First-principles data

At the DFT (r2SCAN) level, Rh<sub>5</sub>IrAl<sub>6</sub> [Cmmm] shows a Fermi-level DOS including spin-orbit effects of 0.27 per eV per atom and an E<sub>coh</sub> with spin-orbit coupling of 5.66 eV per atom.
At the r2SCAN+U shifted to the HSE06 gap level, Ca<sub>2</sub>VO<sub>4</sub> [Pbam] shows an absorption threshold for vertical transitions at α = 1 μm⁻¹ of 3.34 eV, a calculated blueshift of the absorption onset from the bandgap of 0.19 eV, an absorption threshold for vertical transitions at α = 10 μm⁻¹ of 4.76 eV, a direct-transition absorption coefficient α(589 nm) of 0.00 per μm and a limiting efficiency of a 0.5-micrometre-thick solar cell based on the direct absorption spectrum of 1.3 %.
According to DFT (r2SCAN), Sr<sub>3</sub>Pt<sub>2</sub>Sn<sub>3</sub> [Cmcm] has an elastic stiffness constant C<sub>11</sub> of 105 GPa, an elastic stiffness constant C<sub>12</sub> of 43.7 GPa, an elastic stiffness constant C<sub>13</sub> of 46.6 GPa, an elastic stiffness constant C<sub>22</sub> of 66.9 GPa, an elastic stiffness constant C<sub>23</sub> of 35.2 GPa and an elastic stiffness constant C<sub>33</sub> of 85.6 GPa.
At the DFT (r2SCAN) level, ordered W<sub>0.5</sub>Mo<sub>0.5</sub>Pt<sub>2</sub> [P4/mmm] shows a K<sub>0</sub> of 276 GPa.
At the r2SCAN+rVV10 level, Sb2PoSe2 [R3m] shows an electron effective mass in the ab plane of 0.19 m0 and an electron effective mass along c of 0.40 m0.
At the DFT (r2SCAN) level, ordered YIn<sub>0.5</sub>Ga<sub>1.5</sub> [Fmmm] shows a ΔH<sub>f</sub> of -0.7 eV per atom.
According to DFT (r2SCAN), YPd<sub>4</sub>Pt [C2/m] (remark: metallic, and in good metals electrons carry most of the heat) has a B/G of 3.11, a longitudinal elastic wave velocity (v<sub>l</sub>) of 4.36 km/s, a shear sound velocity of 2.07 km/s, a v<sub>m</sub> of 2.33 km/s, a Debye temperature T<sub>D</sub> of 272 K and a κ<sub>L</sub>,min of 0.73 W/m-K.
According to DFT (r2SCAN), NiAl2 [I4/mmm] has an ε<sub>2</sub>^inter(3 eV) of 13 and an ε<sub>2</sub>^inter(5 eV) of 8.1.
According to DFT (r2SCAN), LaMn2AsN2 [P21/m] has a cell volume per atom of 16 Å³/atom.
According to r2SCAN+rVV10, Fr<sub>3</sub>NpCl<sub>6</sub> [C2/m] has a cell volume per atom of 40 Å³/atom.
According to DFT (r2SCAN), V2FeNiIr2Al2 [P-4m2] has a minimum V–Fe interatomic distance of 2.53 Å, a minimum V–Ir interatomic distance of 2.53 Å, a minimum Ir–Al interatomic distance of 2.55 Å and a minimum Ni–Al interatomic distance of 2.55 Å.
According to r2SCAN + spin-orbit coupling, RbI<sub>2</sub>Br [Cm] has a spin splitting of the valence band of 1 meV and a conduction-band spin splitting of 13 meV.
At the r2SCAN+rVV10 level, C<sub>11</sub>H<sub>14</sub>N<sub>2</sub>O<sub>5</sub> [P2<sub>1</sub>] shows a slope of E<sub>g</sub> versus pressure of -34.4 meV/GPa, a calculated volume deformation potential of the band gap a<sub>V</sub> of 0.34 eV, a calculated V(∂E<sub>g</sub>^dir/∂V) of 0.21 eV and a B of 10.0 GPa.
According to hybrid DFT (HSE06), CsCu<sub>2</sub>Sc<sub>3</sub>Te<sub>6</sub> [C2/m] has a calculated E<sub>g</sub>^dir of 1.04 eV, a calculated band-gap energy (incl. SOC) of 0.47 eV and a calculated E<sub>g</sub>^dir (with SOC) of 0.92 eV.
According to DFT (r2SCAN), La<sub>4</sub>Pd<sub>2</sub>Au<sub>5</sub> [P2/m] has a ħω_p of 3.30 eV, a root mean square (RMS) electron velocity on the Fermi surface of 4.03 ×10⁵ m/s, a ρλ of 19.3 ×10⁻¹⁶ Ω m², an ω<sub>p</sub>,min of 3.10 eV, a largest principal value of ω<sub>p</sub> of 3.50 eV and a product of resistivity and electron mean free path along the most favourable axis of 16.9 ×10⁻¹⁶ Ω m².
At the DFT (r2SCAN) level, Sc<sub>3</sub>Hf<sub>4</sub>TaN<sub>8</sub> [R-3m] shows a shear modulus of 183 GPa, a Young's modulus of 445 GPa, a Poisson coefficient of 0.22, a volumetric mass density of 10.5 g/cm3, a B of 262 GPa and a universal anisotropy of 0.11.